{"formula": "Li2NbAsO6", "sg": "R3", "xc": "WC", "theoretical band gap Eg [eV]": 2.77}
{"formula": "Sr3CoFe2O6", "sg": "P4/mmm", "xc": "SevenNet-l3i5 (machine-learned potential)", "average volume per atom [A^3/atom]": 14.3}
{"formula": "Fe3NiSb3As5", "sg": "Pm", "xc": "PBE", "magnetization M [μB per atom]": 0.08}
{"formula": "spinel ZnNi2O4", "case": "+3.6% biaxial strain in the (111) plane", "xc": "PBEsol", "density of states N(E) averaged over approximately EF ± 0.4 eV [states/eV per atom]": 0.534, "largest single-site spin moment (m_max) [Bohr magnetons]": 0.953}
{"formula": "Ag5CuSn2", "sg": "Pmm2", "xc": "PW91", "density of states N(E) averaged over approximately EF ± 0.2 eV [states/eV per atom]": 0.290}
{"formula": "Mg3Bi", "sg": "Pm-3m", "xc": "r²SCAN", "bulk modulus K [GPa]": 44}
{"formula": "L21 MnNi2Si", "xc": "PBEsol", "magnetization M [μB per atom]": 0.93}
{"formula": "ordered PbS0.2Te0.8", "sg": "I4/mmm", "xc": "PBE", "average volume per atom [A^3/atom]": 33.9}
{"formula": "Co3IrSi8", "sg": "C2/m", "xc": "PBEsol", "density of states N(E) averaged over approximately EF ± 0.4 eV [states/eV per atom]": 0.347}
{"formula": "HfTiSn2S8", "sg": "C2/m", "case": "+3% shear strain between [100] and [010]", "xc": "r²SCAN", "energy difference ΔE with respect to the unstrained lattice [meV per atom]": 2.066, "σ_shear [GPa]": 0.970}
{"formula": "TaSSe", "sg": "P-3m1", "case": "P-3m1 order with 25% unlike pairs", "xc": "SevenNet-0 (machine-learned potential)", "remark": "doubtful: it includes the strain energy of another functional's geometry", "energy relative to the P63mc ordering [meV per atom]": 0.251}
{"formula": "ordered NiGe0.25Si0.75", "sg": "Pm", "case": "+1% uniaxial strain along [010]", "xc": "PBEsol", "average volume per atom [A^3/atom]": 12.2}
{"formula": "In3BN4", "sg": "P3m1", "xc": "PBE", "E_f [eV per atom]": 0.25}
{"formula": "ordered AlP0.875Sb0.125", "sg": "R3m", "xc": "MACE-MPA-0 (machine-learned potential)", "E_f [eV per atom]": -0.55}
{"formula": "TaTi2C2Si", "sg": "P3m1", "xc": "PET-OMat-S (machine-learned potential)", "E_f [eV per atom]": -0.81}
{"formula": "Pb2Si3CGe4", "sg": "R3m", "case": "at 4.5 GPa", "xc": "PBEsol", "average volume per atom [A^3/atom]": 21.0}
{"formula": "Fe2Pt3", "sg": "I4/mmm", "case": "on the lattice of Fe2Ni3", "xc": "PBE", "remark": "doubtful", "spin polarization near EF [%]": 18.83}
{"formula": "TiPdNi2Si4", "sg": "Pm", "case": "-2% biaxial strain in the (001) plane", "xc": "PET-OMat-S (machine-learned potential)", "energy difference ΔE with respect to the unstrained lattice [meV per atom]": 5.824, "mean in-plane stress (negative in compression) [GPa]": -3.219}
{"formula": "SnNb2S6", "case": "2D sheet", "xc": "PBE", "density of states N(E) averaged over approximately EF ± 0.2 eV [states/eV per atom]": 0.210}
{"formula": "TiO2", "sg": "Fd-3m", "case": "+1.5% biaxial strain in the (001) plane", "xc": "GW (G₀W₀@PBE)", "theoretical band gap Eg [eV]": 5.59, "experiment": "unstrained TiO2 (phase not stated): band gap = 3.2 eV"}
{"formula": "K2Ni3SbO8", "sg": "R-3m", "xc": "PBEsol", "crystal density [g/cm^3]": 4.760, "average nearest-neighbour interatomic distance [Å]": 2.054, "lattice parameter a [Å]": 6.306, "c lattice constant [Å]": 15.31, "⟨dNN⟩ (K site, 4-fold coordination) [Å]": 2.329}
{"formula": "Sn2GeSe6", "case": "2D sheet, +1.5% biaxial strain in its plane", "xc": "PBE", "electron effective mass [m0]": 0.31}
{"formula": "LiAgTa2O6", "sg": "R32", "case": "+3% biaxial strain in the (0001) plane", "xc": "PW91", "theoretical lowest direct band-gap energy E_dir [eV]": 2.125}
{"formula": "LuGa2AlO6", "sg": "R3", "xc": "revPBE+D3(BJ)", "theoretical band gap Eg [eV]": 3.26}